DFT results

r2SCAN ΔSCF on r2SCAN+rVV10 geometries run on hydroxylated wurtzite ZnO(0001), with 5.6 bridging OH per nm², C atom (in C2H5O; bonded to 3 H and C) of the adsorbed product of the step OH* + EtOH → OEt* + H2O, coverage 0.92 per nm² (remark: the slab has an unscreened polarization field; the slab's own field lowers the top's lines by roughly 0.2 eV against the substrate's; the product may have lower forms) finished: binding energy Eb of the carbon 1s level with respect to the vacuum level of the surface without adsorbates (calibrated to one measured line) = 288.84 eV
ωB97X-D3(BJ) run on the transition state of the gas-phase abstraction Mo(PhMe)2 + CH3 → Mo(cyclo[C(CH2)CHCHCHCHCH])(PhMe) + CH4, doublet path finished: r(C–H) for the bond being broken = 1.31 angstrom, Mayer bond order (MBO) of the C–H bond being broken = 0.55, r_C–H (forming bond) = 1.39 angstrom, Mayer bond order between the bond-forming C and H atoms = 0.51